[r²SCAN] CaYIr (C2/m): zz component of the Ir electric-field-gradient tensor in its principal axis system = 14.3 ×10²¹ V/m², EFG asymmetry (Ir) = 0.56, size of the Ir NMR quadrupolar coupling C_Q = 283 MHz, position of the highest-frequency peak in the iridium NQR spectrum = 149 MHz
[r²SCAN] BaAgAuGa2 (Imm2): zz component of the Au electric-field-gradient tensor in its principal axis system = 21.2 ×10²¹ V/m², EFG asymmetry (Au) = 0.27, size of the Au NMR quadrupolar coupling C_Q = 280 MHz, position of the highest-frequency peak in the gold NQR spectrum = 142 MHz
[r²SCAN+rVV10] C11H8BrHgI2N3O (C2/m): zz component of the Hg electric-field-gradient tensor in its principal axis system = -37.4 ×10²¹ V/m², EFG asymmetry (Hg) = 0.81, size of the Hg NMR quadrupolar coupling C_Q = 350 MHz, position of the highest-frequency peak in the mercury NQR spectrum = 193 MHz, EFG asymmetry (O) = 0.07
[r²SCAN] Pt2Ag4Au3 (C2/m): zz component of the Pt electric-field-gradient tensor in its principal axis system = 4.23 ×10²¹ V/m², EFG asymmetry (Pt) = 0.05
[r²SCAN] Mg2IrAu (P4/mmm): zz component of the Ir electric-field-gradient tensor in its principal axis system = 3.77 ×10²¹ V/m², EFG asymmetry (Ir) = 0.00
[r²SCAN+rVV10] Ag2PbIrCl8 (P2/m): zz component of the Ag electric-field-gradient tensor in its principal axis system = -1.89 ×10²¹ V/m², EFG asymmetry (Ag) = 0.54, zz component of the Ir electric-field-gradient tensor in its principal axis system = -3.95 ×10²¹ V/m², EFG asymmetry (Ir) = 0.16
[r²SCAN] Pd2PtIn (Pmmn): zz component of the Pt electric-field-gradient tensor in its principal axis system = 3.67 ×10²¹ V/m², EFG asymmetry (Pt) = 1
[r²SCAN] Ti3Ir4In (P4/mmm): zz component of the Ir electric-field-gradient tensor in its principal axis system = 8.67 ×10²¹ V/m², EFG asymmetry (Ir) = 0.93, size of the Ir NMR quadrupolar coupling C_Q = 171 MHz, position of the highest-frequency peak in the iridium NQR spectrum = 97.1 MHz
[r²SCAN] SrMg4Ir2 (P4_2/mnm): zz component of the Ir electric-field-gradient tensor in its principal axis system = 7.73 ×10²¹ V/m², EFG asymmetry (Ir) = 0.99, size of the Ir NMR quadrupolar coupling C_Q = 153 MHz, position of the highest-frequency peak in the iridium NQR spectrum = 87.8 MHz
[r²SCAN] SrHfPt (P4/nmm): zz component of the Hf electric-field-gradient tensor in its principal axis system = 17.5 ×10²¹ V/m²
[r²SCAN] Y2PtSi (P2_1/m): zz component of the Pt electric-field-gradient tensor in its principal axis system = 47.1 ×10²¹ V/m², EFG asymmetry (Pt) = 0.05
[r²SCAN+rVV10] Cs4AuHCl2 (P2/m): zz component of the Au electric-field-gradient tensor in its principal axis system = 1.01 ×10²¹ V/m², EFG asymmetry (Au) = 0.02, size of the Au NMR quadrupolar coupling C_Q = 13.3 MHz, position of the highest-frequency peak in the gold NQR spectrum = 6.67 MHz
[r²SCAN] Mn2IrGe (P4/mmm): zz component of the Ir electric-field-gradient tensor in its principal axis system = -26.9 ×10²¹ V/m², EFG asymmetry (Ir) = 0.34
[r²SCAN+rVV10] Ba2SrZn2Ga2 (R-3m): zz component of the Ba electric-field-gradient tensor in its principal axis system = 2.14 ×10²¹ V/m², EFG asymmetry (Ba) = 0.00, size of the Ba NMR quadrupolar coupling C_Q = 12.2 MHz, position of the highest-frequency peak in the barium NQR spectrum = 6.11 MHz, zz component of the Sr electric-field-gradient tensor in its principal axis system = 0.24 ×10²¹ V/m², EFG asymmetry (Sr) = 0.00
[r²SCAN] MgNbAu2 (P4/mmm): zz component of the Au electric-field-gradient tensor in its principal axis system = -2.25 ×10²¹ V/m²
[r²SCAN] Au2ZrSn (I4/mmm): zz component of the Au electric-field-gradient tensor in its principal axis system = -6.04 ×10²¹ V/m², EFG asymmetry (Au) = 0.00, size of the Au NMR quadrupolar coupling C_Q = 79.9 MHz, position of the highest-frequency peak in the gold NQR spectrum = 39.9 MHz
[r²SCAN] La3YMg (C2/m): zz component of the Y electric-field-gradient tensor in its principal axis system = -1.19 ×10²¹ V/m², EFG asymmetry (Y) = 0.23, zz component of the Mg electric-field-gradient tensor in its principal axis system = 0.37 ×10²¹ V/m², EFG asymmetry (Mg) = 0.54, size of the Mg NMR quadrupolar coupling C_Q = 1.79 MHz, position of the highest-frequency peak in the magnesium NQR spectrum = 0.511 MHz
[r²SCAN] Ba8MgAg2 (Cm): zz component of the Mg electric-field-gradient tensor in its principal axis system = -0.75 ×10²¹ V/m², EFG asymmetry (Mg) = 0.13, size of the Mg NMR quadrupolar coupling C_Q = 3.61 MHz, position of the highest-frequency peak in the magnesium NQR spectrum = 1.08 MHz, zz component of the Ag electric-field-gradient tensor in its principal axis system = -4.71 ×10²¹ V/m², EFG asymmetry (Ag) = 0.11
[r²SCAN] Nb2AuN (Cmcm): zz component of the Au electric-field-gradient tensor in its principal axis system = 24.1 ×10²¹ V/m², EFG asymmetry (Au) = 0.34, size of the Au NMR quadrupolar coupling C_Q = 318 MHz, position of the highest-frequency peak in the gold NQR spectrum = 162 MHz
[r²SCAN] Sc3Au4In (P4/mmm): zz component of the Au electric-field-gradient tensor in its principal axis system = -1.26 ×10²¹ V/m², EFG asymmetry (Au) = 0.85, size of the Au NMR quadrupolar coupling C_Q = 16.7 MHz, position of the highest-frequency peak in the gold NQR spectrum = 9.31 MHz
[r²SCAN] LaAuGaAl2 (Imm2): zz component of the Au electric-field-gradient tensor in its principal axis system = -1.90 ×10²¹ V/m², EFG asymmetry (Au) = 1
[r²SCAN] V2AuGa (P4/mmm): zz component of the Au electric-field-gradient tensor in its principal axis system = -32.1 ×10²¹ V/m², EFG asymmetry (Au) = 0.00
[r²SCAN] La4RhSn (P2_1/m): zz component of the Rh electric-field-gradient tensor in its principal axis system = 9.10 ×10²¹ V/m², EFG asymmetry (Rh) = 0.42, zz component of the Sn electric-field-gradient tensor in its principal axis system = -7.97 ×10²¹ V/m², EFG asymmetry (Sn) = 0.71
[r²SCAN] Hf2ZrIrAu2Al3 (Amm2): zz component of the Ir electric-field-gradient tensor in its principal axis system = -13.5 ×10²¹ V/m², EFG asymmetry (Ir) = 0.06, size of the Ir NMR quadrupolar coupling C_Q = 266 MHz, position of the highest-frequency peak in the iridium NQR spectrum = 133 MHz
[r²SCAN] LuIrH3 (Cmcm): zz component of the Ir electric-field-gradient tensor in its principal axis system = 21.3 ×10²¹ V/m², EFG asymmetry (Ir) = 0.04
[r²SCAN] CaYPtSi3 (Imm2): zz component of the Pt electric-field-gradient tensor in its principal axis system = 46.4 ×10²¹ V/m², EFG asymmetry (Pt) = 0.12
[r²SCAN] VRhPt2 (P4/mmm): zz component of the Pt electric-field-gradient tensor in its principal axis system = -4.62 ×10²¹ V/m², EFG asymmetry (Pt) = 0.29
[r²SCAN] VRh6Ir (P4/mmm): zz component of the Ir electric-field-gradient tensor in its principal axis system = 4.42 ×10²¹ V/m², EFG asymmetry (Ir) = 0.00
[r²SCAN] Pd7PtAu4 (P-1): zz component of the Pt electric-field-gradient tensor in its principal axis system = -6.66 ×10²¹ V/m², EFG asymmetry (Pt) = 0.26
[r²SCAN] ScZr2Pt (Immm): zz component of the Pt electric-field-gradient tensor in its principal axis system = 18.4 ×10²¹ V/m², EFG asymmetry (Pt) = 0.11
[r²SCAN] V2Au (C2/m): zz component of the Au electric-field-gradient tensor in its principal axis system = 17.5 ×10²¹ V/m², EFG asymmetry (Au) = 0.53, size of the Au NMR quadrupolar coupling C_Q = 231 MHz, position of the highest-frequency peak in the gold NQR spectrum = 121 MHz
[r²SCAN] Sc2IrGa3 (P6_3/mmc): zz component of the Ir electric-field-gradient tensor in its principal axis system = 10.7 ×10²¹ V/m², EFG asymmetry (Ir) = 0.00